Y4RuIn (F-43m, #216) / r2SCAN / number of electrons in occupied 4d states per Y atom 2.0 / mean energy of the filled yttrium 4d states measured from the Fermi level -1.42 eV / number of electrons in occupied 4d states per Ru atom 7.6 / mean energy of the filled ruthenium 4d states measured from the Fermi level -1.87 eV / number of electrons in occupied 5s states per In atom 1.1 / mean energy of the filled indium 5s states measured from the Fermi level -5.65 eV
Sc2RuIn (P4/mmm, #123) / r2SCAN / reflectance at a wavelength of 450 nm 47 % / reflectance at a wavelength of 550 nm 49 % / reflectance at a wavelength of 633 nm 54 % / reflectance at a wavelength of 650 nm 55 %
KPu4Cl12 (Im-3, #204) / r²SCAN+U / partial DOS of Pu 6d states at EF per eV and Pu atom 0.026 / partial DOS of Pu 5f states at EF per eV and Pu atom 2.38 / partial DOS of Cl 3p states at EF per eV and Cl atom 0.021
RbAg2BiCl6 (R3, #146) / r²SCAN+rVV10 / Vzz at the Rb nucleus 2.65 ×10²¹ V/m² / η of the EFG at Rb 0.00 / abs(CQ) for Rb 8.57 MHz / highest pure quadrupole resonance frequency of rubidium 4.28 MHz / Vzz at the Bi nucleus -4.12 ×10²¹ V/m² / η of the EFG at Bi 0.00
Ti3RhGe2 (Immm, #71) / r2SCAN / abs. cross section per particle volume (small sphere in water, 400–700 nm) 15 μm²/μm³ / abs. cross section per particle volume (small sphere in water, 700–1350 nm) 4.9 μm²/μm³
RbGeI3 (Pnma) / r²SCAN+rVV10 / Vzz at the Rb nucleus 1.80 ×10²¹ V/m² / η of the EFG at Rb 0.73 / abs(CQ) for Rb 5.81 MHz / highest pure quadrupole resonance frequency of rubidium 3.15 MHz / Vzz at the Ge nucleus -2.68 ×10²¹ V/m² / η of the EFG at Ge 0.18
LaFeWO6 (Pc, #7) / HSE06 / computed direct band gap 3.28 eV / computed band-gap energy (incl. SOC) 3.21 eV
MoTeO6 (R-3, #148) / r2SCAN / C11 191 GPa / C12 -55.7 GPa / C13 63.4 GPa / C33 275 GPa / C44 144 GPa / C14 -64.2 GPa
Ca2Ni3Sn5 (Cmc21) / r2SCAN / number of electrons in occupied 3d states per Ni atom 9.0 / mean energy of the filled nickel 3d states measured from the Fermi level -1.80 eV / number of electrons in occupied 5s states per Sn atom 1.6 / mean energy of the filled tin 5s states measured from the Fermi level -7.44 eV / number of electrons in occupied 5p states per Sn atom 3.0 / mean energy of the filled tin 5p states measured from the Fermi level -3.07 eV
KLiS (P63/mmc) / r2SCAN / r²SCAN energy gap without spin-orbit interaction 3.36 eV
BaPt5Si2 (Immm, #71) / r2SCAN / DOS at EF 0.37 per eV per atom
LaY2Pd (P4/mmm, #123) / r2SCAN / abs. cross section per particle volume (small sphere in water, 400–700 nm) 21 μm²/μm³ / abs. cross section per particle volume (small sphere in water, 700–1350 nm) 4.8 μm²/μm³
Nb7V (I4/mmm, #139) / r2SCAN / Vzz at the V nucleus 0.90 ×10²¹ V/m² / η of the EFG at V 0.06 / abs(CQ) for V 1.14 MHz / highest pure quadrupole resonance frequency of vanadium 0.243 MHz
Rb2DyErSe4 (P2/m, #10) / r²SCAN+rVV10 shifted to the HSE06 gap / n(589 nm, E ⊥ ab) 2.31 / refractive index along the b axis at 589 nm 2.46 / refractive index na at 589 nm 2.46
Na2Cd2PoO6 (C2/m, #12) / r2SCAN / hole mass along an axis tilted 10° from [101] 4.4 mₑ / hole eff. mass (b direction) 5.9 mₑ / hole mass along an axis tilted 10° from [10−1] 21 mₑ
RhTe2S6 (C2/m, #12) / r²SCAN+rVV10 / Re(ε) at 633 nm 15 / absorptive part ε2 of the complex permittivity for 633 nm light 5.1